Calculated properties

The Ru$_{\mathrm{Zr}}$ defect in monoclinic zirconia (charge 0, spin 1, about C1 symmetry, nucleus: Zr with 7 O at 2.05 to 2.26 Å, 3.17 Å from the atom with the most spin) was studied in hybrid DFT (HSE06) (remark: not checked against measurements), where its quadrupole coupling eQVzz/h of ⁹¹Zr equals -22.4 MHz and its field-gradient asymmetry η equals 0.70.
Within DD-PBE0 on HSE06 geometries, Al on Zr's site next to Ta on Hf's site in HfZrO4 in Pc (polar orthorhombic phase, Hf and Zr in alternate (001) planes, charge +1, spin 1/2, about C1 symmetry, nucleus: Zr with 7 O at 2.04 to 2.48 Å, 2.48 Å from the atom with the most spin) (remark: not checked against measurements; a lower, rearranged state exists) is found to have a quadrupole coupling eQVzz/h of ⁹¹Zr of -38.2 MHz.